Calculated properties

crystal  space group  system  method  remark  result
palladium nickel zinc antimonide (PdNi2ZnSb4)  P2/m, #10  (100) plane strained biaxially by -3%  MACE-MPA-0 (machine-learned potential)  -  energy relative to the unstrained cell 17.46 meV/atom; mean in-plane stress, positive in tension -4.696 GPa
Ge2As2Te5  P-3m1  +0.8% biaxial strain in the (0001) plane  rev-vdW-DF2  -  energy relative to the unstrained cell 0.897 meV/atom; mean in-plane stress, positive in tension 0.667 GPa
2H-WSe2  P63/mmc  -4.5% uniaxial strain along [0001]  GFN1-xTB (tight binding)  -  energy relative to the unstrained cell 12.15 meV/atom; uniaxial stress, positive in tension -5.283 GPa
In2Ga4PAs5  Pm, #6  +2.4% (001) biaxial strain, out-of-plane dimension fixed  PET-MAD-S 1.6 (machine-learned potential)  -  energy relative to the unstrained cell 12.70 meV/atom; mean in-plane stress, positive in tension 3.334 GPa
GeSi5N8  Pm  -2.4% biaxial strain in the (010) plane, other dimensions held  GFN1-xTB (tight binding)  -  energy relative to the unstrained cell 19.39 meV/atom; mean in-plane stress, positive in tension -11.73 GPa
c-boron nitride  -  uniaxial strain ∥ [111]: +3%  DFT-LDA  -  energy relative to the unstrained cell 15.38 meV/atom; uniaxial stress, positive in tension 27.69 GPa
lutetium yttrium oxide (LuYO3)  P3m1, #156  (0001) plane strained biaxially by +2%  DFT (PBE)  -  energy relative to the unstrained cell 9.004 meV/atom; mean in-plane stress, positive in tension 5.285 GPa
In4SbAs3  P-43m, #215  +3.38% [110]/[001] shear strain  DFT (PBEsol)  -  energy relative to the unstrained cell 3.038 meV/atom; shear stress 1.030 GPa
Ru-Ir compound Ru4Ir3  P3m1, #156  uniaxial strain ∥ [11-20]: +0.75%  DFT (PBEsol)  -  energy relative to the unstrained cell 1.228 meV/atom; uniaxial stress, positive in tension 3.977 GPa
Cu4Zn4AsP3  P-43m, #215  (001) plane strained biaxially by +1.5%  PET-OMAD-S (machine-learned potential)  -  energy relative to the unstrained cell 1.290 meV/atom; mean in-plane stress, positive in tension 0.919 GPa
LiGaAsCl  I212121  +2% biaxial strain in the (010) plane  PET-MAD-S 1.6+D3(BJ) (machine-learned potential)  -  energy relative to the unstrained cell 2.635 meV/atom; mean in-plane stress, positive in tension 0.918 GPa
titanium molybdenum nitride (TiMoN2)  P-6, #174  uniaxial strain ∥ [11-20]: -1%  r2SCAN meta-GGA  -  energy relative to the unstrained cell 1.169 meV/atom; uniaxial stress, positive in tension -3.546 GPa
tungsten rhenium oxide (WRe3O12)  Pmm2, #25  uniaxial strain ∥ [100]: +0.8%  rVV10  -  energy relative to the unstrained cell 0.669 meV/atom; uniaxial stress, positive in tension 1.843 GPa
Ge2SnSiO8  Immm, #71  -2.4% (010) biaxial strain, out-of-plane dimension fixed  MACE-MPA-0 (machine-learned potential)  -  energy relative to the unstrained cell 23.29 meV/atom; mean in-plane stress, positive in tension -16.46 GPa
indium gallium phosphide (InGaP2)  P3m1, #156  (0001) plane strained biaxially by +1.6%  GFN1-xTB (tight binding)  -  energy relative to the unstrained cell 5.257 meV/atom; mean in-plane stress, positive in tension 2.151 GPa
titanium(IV) oxide  Pnma, #62  +0.75% [100]/[001] shear strain  DFT (PBE)  -  energy relative to the unstrained cell 0.047 meV/atom; shear stress 0.178 GPa
Ca-Pb compound Ca3Pb  Pm-3m, #221  (110) plane strained biaxially by +2%  r2SCAN meta-GGA  -  energy relative to the unstrained cell 5.580 meV/atom; mean in-plane stress, positive in tension 1.400 GPa
tungsten molybdenum telluride (WMoTe4)  Pm, #6  +3% (001) biaxial strain, out-of-plane dimension fixed  PBE+D3(BJ)  doubtful  energy relative to the unstrained cell 24.57 meV/atom
Bi3Sb3SeS2Te6  -  2D form, +0.8% in-plane biaxial strain  PET-OMAD-S+D3(BJ) (machine-learned potential)  -  energy relative to the unstrained cell 0.707 meV/atom; mean in-plane stress, positive in tension 0.468 N/m
marcasite FeS2  Pnnm  +2% biaxial strain in the (001) plane, other dimensions held  DFT (PBE)  -  energy relative to the unstrained cell 11.57 meV/atom; mean in-plane stress, positive in tension 6.723 GPa
B2 ruthenium monoaluminide  Pm-3m, #221  (001) plane strained biaxially by -1%  MACE-MPA-0 (machine-learned potential)  -  energy relative to the unstrained cell 3.483 meV/atom; mean in-plane stress, positive in tension -4.126 GPa
SnGe2N4  Pm, #6  uniaxially strained by -2.25% along [100], zero transverse strain  DFT (PBE)  -  energy relative to the unstrained cell 4.165 meV/atom; uniaxial stress, positive in tension -3.938 GPa
yttrium scandium indium nitride (YSc2InN4)  I-4m2, #119  (001) plane strained biaxially by -0.75%  r2SCAN+D3(BJ)  -  energy relative to the unstrained cell 1.727 meV/atom; mean in-plane stress, positive in tension -3.026 GPa
ZnSiO3  C2/m  -2.25% uniaxial strain along [010]  PW91  -  energy relative to the unstrained cell 4.748 meV/atom; uniaxial stress, positive in tension -6.889 GPa
GaBAsSb  Pmm2, #25  uniaxially strained by +3% along [100], zero transverse strain  DFT (PBE)  -  energy relative to the unstrained cell 7.372 meV/atom; uniaxial stress, positive in tension 3.655 GPa
Pd-Ag-Au-Sn compound PdAg3Au2Sn2  Pm, #6  (010) plane strained biaxially by +0.5%  PET-OMat-S (machine-learned potential)  -  energy relative to the unstrained cell 0.300 meV/atom; mean in-plane stress, positive in tension 0.505 GPa
yttrium scandium indium nitride (Y2ScInN4)  R3m, #160  (11-20) plane strained biaxially by +2.4%  PET-MAD-S 1.6+D3(BJ) (machine-learned potential)  -  energy relative to the unstrained cell 17.09 meV/atom; mean in-plane stress, positive in tension 8.367 GPa
orthorhombic zinc monoantimonide  -  uniaxial strain ∥ [100]: +1%  DFT (PBEsol)  -  energy relative to the unstrained cell 0.569 meV/atom; uniaxial stress, positive in tension 0.758 GPa
silicon(IV) oxide  P6222, #180  +1.5% (0001) biaxial strain, out-of-plane dimension fixed  Tersoff (force field)  -  energy relative to the unstrained cell 4.594 meV/atom; mean in-plane stress, positive in tension 3.361 GPa
KTaO3  Pm-3m  -0.8% biaxial strain in the (001) plane  DFT (PBE)  -  energy relative to the unstrained cell 2.314 meV/atom; mean in-plane stress, positive in tension -3.888 GPa
Cu3TaSe2S2  Cmm2, #35  (001) plane strained biaxially by +2%  DFT (PBEsol)  -  energy relative to the unstrained cell 4.907 meV/atom; mean in-plane stress, positive in tension 1.942 GPa
SnSi2Ge3  Imm2, #44  uniaxial strain ∥ [010]: -1%  DFT (PBEsol)  -  energy relative to the unstrained cell 0.909 meV/atom; uniaxial stress, positive in tension -1.253 GPa